r²SCAN on r²SCAN+rVV10 geometries run on bare Ir(111), surface Ir atom (bonded to 9 Ir, and to Cl of the adsorbate; 0.1 Å above the adsorbate-free surface's top heavy atom; one of 2 alike) beside intact adsorbed TaCl5, coverage 0.98 per nm² finished: Bader charge on Ir in the ground state = 0.09 e, final-state Bader charge of Ir, including the core-hole charge = -0.07 e